Formula; Symmetry; Case; Method; Remark; EA [eV]
Cu3PSe4; I-42m; (001) surface, ending in half a plane of Cu over 2 Se, from the bulk band edges; HSE06; -; 4.04
Br2Hg3Te2; No. 199; (100)-oriented surface, outermost layer a half layer of Br, subsurface a half layer of Hg, a half layer of Br and Hg, from the bulk band edges; HSE06; -; 4.44
LaNiB3O7; Cmme; (001) surface, ending in half a plane of B over 2 B and 5 O, from the bulk band edges; r2SCAN+U; -; 3.28
cubic potassium hexabromostannate; No. 225; (311)-oriented surface, outermost layer Br (out of KBr3), subsurface KBr2 (out of KBr3) and Sn, from the bulk band edges; r2SCAN+rVV10; -; 5.38
AgC3N3Rb2S3; No. 14; (110)-oriented surface, outermost layer a half layer of Ag, subsurface Ag, from the bulk band edges; HSE06; -; 1.74
delafossite copper indium oxide; No. 166; (11-20)-oriented surface, outermost layer CuInO2, subsurface CuInO2, from the bulk band edges; HSE06; -; 3.27
DyP5; No. 11; (10-1)-oriented surface, outermost layer P, subsurface DyP2, from the bulk band edges; r2SCAN; 4f levels left out; 4.69
LaSe6Y3; No. 11; (001)-oriented surface, outermost layer Se, subsurface YSe, from the bulk band edges; HSE06; -; 3.80
As4HgMgSi2; No. 82; (110)-oriented surface, outermost layer As, subsurface MgSi, from the bulk band edges; r2SCAN; -; 3.99
AuInSe2; No. 121; (103)-oriented surface, outermost layer Se, subsurface In, from the bulk band edges; r2SCAN+rVV10; -; 4.23
Bi4MgO8; No. 2; (10-1)-oriented surface, outermost layer Bi, subsurface O, from the bulk band edges; HSE06; -; 3.11
CeS6Y3; No. 11; (100)-oriented surface, outermost layer Ce, subsurface S, from the bulk band edges; r2SCAN; -; 3.33
BaBiIO2; No. 63; (130)-oriented surface, outermost layer BaBiIO2, subsurface BaBiIO2, from the bulk band edges; r2SCAN; -; 1.89
dicalcium manganate (Ca2MnO4); No. 139; (101)-oriented surface, outermost layer a half layer of O, subsurface Ca, from the bulk band edges; r2SCAN+U; -; 3.73
BrHK2O; No. 11; (001)-oriented surface, outermost layer K, subsurface Br, from the bulk band edges; HSE06; -; 0.33
Ba3Hf2O9Ti; No. 164; (01-11)-oriented surface, outermost layer Hf2TiO6, subsurface Ba3O3, from the bulk band edges; r2SCAN; -; 3.14
Al4O15Sr6Y2; No. 5; (100)-oriented surface, outermost layer Sr, subsurface O, from the bulk band edges; r2SCAN; -; -1.88
titanium niobium oxide (TiNb2O7); No. 8; (010)-oriented surface, outermost layer TiNb2O7, subsurface TiNb2O7, from the bulk band edges; HSE06; -; 4.79
Sr3Sc2O6; I4/mmm; (001) surface, ending in O over Sr, from the bulk band edges; HSE06; -; 1.37
AgAsCu2S4; No. 121; (110)-oriented surface, outermost layer AgAsS2, subsurface S, from the bulk band edges; r2SCAN; -; 5.30
calcium selenate (CaSeO4); No. 88; (101)-oriented surface, outermost layer Ca, subsurface O, from the bulk band edges; HSE06; -; 1.93
Ag2GaInSe4; No. 82; (101)-oriented surface, outermost layer Ag, subsurface Se, from the bulk band edges; r2SCAN+rVV10; -; 4.93
Br5Cs3Hg; No. 62; (001)-oriented surface, outermost layer Br, subsurface Cs, from the bulk band edges; HSE06; -; 3.01
MgSnSb2; I-42d; (001) surface, ending in half a plane of Sb over MgSn, from the bulk band edges; r2SCAN+rVV10; -; 4.15